SrCaPb2Se4 (space group Imma) was studied in r²SCAN, where its formation energy equals -1.5 eV per atom.
Within LDA, TaRu7 (space group Fm-3m) (remark: doubtful: it includes the strain energy of another functional's geometry) is found to have a formation energy of 0.0 eV per atom.
Sc2Mn2Ga2C (space group C2/m) was studied in MACE-MPA-0 (machine-learned potential), where its formation energy equals -0.5 eV per atom.
Within r2SCAN+rVV10, ZnAg2C2O6 (space group P-3) is found to have a formation energy of -1.1 eV per atom.
Within GGA-PBEsol, Pt2AgCu3 (space group P4/mmm) is found to have a formation energy of -0.1 eV per atom.
Within WC, Cr3Sn (space group Pm-3n) is found to have a formation energy of 0.2 eV per atom.
Ir3RuO8 (space group R-3) was studied in r²SCAN, where its formation energy equals -0.9 eV per atom.
Cd6S5Se (space group R3m) was studied in r²SCAN, where its formation energy equals -0.8 eV per atom.